Computed values

- (0001)-oriented α-Al2O3 with a hydroxylated surface (15.3 bridging OH sites/nm²), band of the O-H stretch of hydrogen-bonded OH bonded to two Al (3 modes per cell) at the reacting site after the step O-H* + SiCl4 → O-SiCl3* + HCl, A_cell = 1.4 nm²: r2SCAN+rVV10 (remark: such values missed their lab check in r2SCAN+rVV10; the product may have lower forms) harmonic wavenumber (intensity-weighted mean) 3792 cm-1, harmonic wavenumber with D in place of H 2761 cm-1